Computed values

At the LAK level, a bismuth-for-silicon substitution (Bi_Si) (6-fold site) in Ir₆ScSi₄ in P6̄m2 (on 1 of 12 sublattice sites) shows an average DOS within approximately ±0.4 eV of the Fermi level of 0.326 states/eV per atom.